Computed values

| Compound | Symmetry | Case | Theory | Mean Te 3d5/2 BE (with core hole) [eV] | Largest Te 3d5/2 core-level shift between any two sites [eV] |
|---|---|---|---|---|---|
| SbTe5 | R-3m | element: Te | r2SCAN, with a core hole | 572.33 | 1.44 |